r2SCAN run on Ba2CrO6Sb (space group Fm-3m) finished: net magnetization = 0.0 μB per atom
LDA run on CrO2Pd (space group C2/m), -1.5% [010] uniaxial strain finished: net magnetization = 0.0 μB per atom
PBE run on O2V (space group Fm-3m) finished: net magnetization = 0.3 μB per atom
PBEsol run on CrF6Sn (space group R-3) finished: net magnetization = 0.5 μB per atom
r2SCAN run on AlMn2Nb (space group Fm-3m), lattice fixed to that of VMn2Al finished: net magnetization = 0.5 μB per atom
PBEsol run on AgCrHfS4 (space group P2/m), +1.6% [100] uniaxial strain, lateral dimensions fixed finished: net magnetization = 0.4 μB per atom
vdW-DF run on MnTiO2Br2 (space group Pmm2) finished: net magnetization = 0.8 μB per atom
LDA run on ordered FeSe0.5Te0.5 (space group P4mm) finished: net magnetization = 1.1 μB per atom
PBE run on CrO8V3 (space group C2/m), +3% biaxial strain in (100), no Poisson relaxation finished: net magnetization = 0.4 μB per atom
RPBE run on CuSeTeV (space group Pmm2) finished: net magnetization = 0.5 μB per atom
PBEsol run on Au4Co5Sn3 (space group P3m1) finished: net magnetization = 0.4 μB per atom
WC run on MnZn (space group Pm-3m), +2% biaxial strain in the (110) plane finished: net magnetization = 1.4 μB per atom